Calculated properties

Crystal & Symmetry & Functional & B0 [GPa] \\
\hline
tetragonal Mg2BaSi2 & I4/mmm & r²SCAN & 53 \\
monoclinic Sr2CaB2O6 & C2/m & r²SCAN & 99 \\
orthorhombic Fe2ScGeC & Cmcm & r²SCAN & 144 \\
CuPSe3 & C2/m & r2SCAN+rVV10 & 28 \\
KNaPrTaO5 & P4/nmm & r²SCAN & 82 \\
orthorhombic Sc4Se3S & Cmmm & r²SCAN & 91 \\
La6RhZn & I4/mmm & r²SCAN & 38 \\
perovskite RhCaO3 & - & r²SCAN & 185 \\
orthorhombic Ni5EuP3 & Cmcm & r²SCAN & 164 \\
monoclinic Sb4Se3S3 & P21/m & r2SCAN+rVV10 & 27 \\
Sc3Ni2Si3 & Cmcm & r²SCAN & 130 \\
tetragonal Cu2Y2O2TeS & P4mm & r²SCAN & 90 \\
monoclinic CeK2Br2Cl4 & C2/m & r2SCAN+rVV10 & 14 \\
tetragonal GaVRh2 & P4/mmm & r²SCAN & 220 \\
monoclinic Zn5Ni6Nb & P2/m & r²SCAN & 174 \\
Ti4VO8 & P1 & r2SCAN+U & 111 \\